First-principles data

Task: estimate the PBEsol+SOC result for rhombohedral PrC3O6H3 [R3m, #160].
Answer: highest spin magnetic moment among all atomic sites 1.849 μ_B and magnitude of the largest atomic orbital magnetic moment 1.134 μ_B

Task: estimate the DFT-HSE06 result for neutral lithium in an interstitial position (Li_i) in trigonal RbGeSbBr6 [P312, #149] (27-atom cell) (remark: doubtful: the cell's symmetry or starting geometry may have kept it from a lower structure).
Answer: maximum change in position of a host atom 0.453 Å

Q: What does DFT-r2SCAN give for the (100) surface of ZrMnPt2 [I4/mmm] (8.0 Å film)?
A: The net magnetization is 1.04 μ_B/atom.

Q: What does MACE-MPA-0+D3(BJ) (machine-learned potential) give for N substituting for Se (site 1 of 7) in ZrSn3SSe7 [P1] (1 in 14)?
A: The substitution energy is 1.11 eV.

Q: What does DFT-HSE06 give for a neutral native tantalum interstitial (Ta_i) in cubic TaRu3B [Pm-3m, #221] (40-atom cell)?
A: The density of states within about 0.4 eV of the Fermi energy is 0.232 states/eV per atom.

Q: What does DFT-PBEsol give for Ta3Nb2N5 [P-6m2]?
A: The elastic tensor component C33 is 838.2 GPa, the elastic tensor component C44 is 247.0 GPa and the Hill-averaged Poisson ratio is 0.218.

Task: estimate the DFT-PBEsol result for potassium on the lanthanum site (K_La) in monoclinic La2Fe2Al2C [C2/m, #12] (1 in 8).
Answer: density of states within about 0.4 eV of the Fermi energy 0.765 states/eV per atom

Q: What does DFT-r2SCAN give for rhombohedral BaPdGe2 [R-3m, #166]?
A: The average volume per atom is 23.9 Å^3/atom.